Crystal & System & Functional & Remark & Reaction energy of ligand uptake [eV] \\
\hline
clean bixbyite In2O3(111) & reaction In* + CH3SH(g) → In(SCH3)* + H* (on O) at a top In atom (originally bonded to 5 O), simulation cell with a 1.78 nm² cross-section parallel to the surface & rev-vdW-DF2//r²SCAN+rVV10 & not checked against measurements; a state may be metastable & -0.86 \\
δ-ZnCl2 cut to expose its (100) plane & reaction Zn* + Cl* + CH4(g) → Zn(CH3)* + HCl(g) at a top Zn atom (originally bonded to 4 Cl), simulation cell with a 1.82 nm² cross-section parallel to the surface & rev-vdW-DF2//r²SCAN+rVV10 & not checked against measurements; a state may be metastable & 2.10 \\
bare Cr2O3(01-12) & reaction Cr* + Hhfac(g) → Cr(hfac)* + H* (on O) at a top Cr atom (originally bonded to 5 O), 1.32 nm² cell & ωB97M-V//r²SCAN+rVV10 & not checked against measurements & -3.32 \\
bare monoclinic HfO2(-111) & reaction Hf* + Htfac(g) → Hf(tfac)* + H* (on O) (tfac = trifluoroacetylacetonate) at a top Hf atom (originally bonded to 6 O), 1.31 nm² cell & rev-vdW-DF2//r²SCAN+rVV10 & not checked against measurements & -2.48 \\
AlOF in amorphous form & reaction AlBr* + F* + SiBr4(g) → AlBr2* + SiFBr3(g) at a top Al atom (originally bonded to 4 F and 2 O), 1.39 nm² supercell with the surface rebuilt & ωB97M-V//r²SCAN+rVV10 & not checked against measurements; a state may be metastable; one site of one small amorphous model & -0.07 \\
HfF4 in amorphous form & reaction Hf* + F* + Ga(NMe2)3(g) → Hf(NMe2)* + GaF(NMe2)2(g) at a top Hf atom (originally bonded to 6 F), simulation cell with a 1.39 nm² cross-section parallel to the surface & r²SCAN+rVV10 & not checked against measurements; one site of one small amorphous model & 0.04 \\
(10-14)-oriented CoCl2 surface & reaction Co* + pyridine(g) → Co(py)* (py = pyridine) at a top Co atom (originally bonded to 5 Cl), simulation cell with a 1.49 nm² cross-section parallel to the surface & rev-vdW-DF2//r²SCAN+rVV10 & not checked against measurements & -1.17 \\
GaF3(01-12), fivefold site & reaction Ga* + F* + HCOOH(g) → Ga(HCOO)* + HF(g) at a top Ga atom (originally bonded to 5 F), simulation cell with a 2.01 nm² cross-section parallel to the surface & RPBE//r²SCAN+rVV10 & not checked against measurements & -0.45 \\
fluorinated hexagonal wurtzite (P6_3mc) ZnO(10-10) with 11.9 F/nm² & reaction Zn* + N2H4(g) → Zn(N2H4)* at a top Zn atom (originally bonded to 4 F and 1 O), simulation cell with a 1.34 nm² cross-section parallel to the surface & r²SCAN+rVV10 & not checked against measurements; the surface is metastable, as it has a lower form & -1.55 \\
β-ZrF4(100) with one added ZrF4 unit & reaction Zr* + F* + CH3OH(g) → Zr(OCH3)* + HF(g) at the added Zr atom (originally bonded to 6 F), 1.54 nm² cell & HSE06-D3(BJ)//r²SCAN+rVV10 & not checked against measurements; a state may be metastable & 0.02 \\
(01-12) surface of α-AlF3 at its pentacoordinate site & reaction AlCl* + F* + HCl(g) → AlCl2* + HF(g) at a top Al atom (originally bonded to 5 F), simulation cell with a 1.92 nm² cross-section parallel to the surface & r²SCAN+rVV10 & not checked against measurements; a state may be metastable & 0.52 \\
LiF(100) & reaction Li* + F* + CH3OH(g) → Li(OCH3)* + HF(g) at a top Li atom (originally bonded to 5 F), 1.18 nm² cell & HSE06-D3(BJ)//r²SCAN+rVV10 & not checked against measurements & 0.89 \\